Simulation summary

In interstitial near the amorphous Al2O3/amorphous InGa3Zn2O8 interface, 1.7 Å into the amorphous InGa3Zn2O8 from interface 1, bonded to 5 O at charge +3, bonded to 3 O + 1 Zn at charge +1 | HISS (remark: one site in one model; shallow levels aren't counted; includes a wider rearrangement of the stack) | preferred charge state for a Fermi level at the valence band top of amorphous InGa3Zn2O8 3 e | equilibrium charge state at EF = EC in a-InGa3Zn2O8 1 e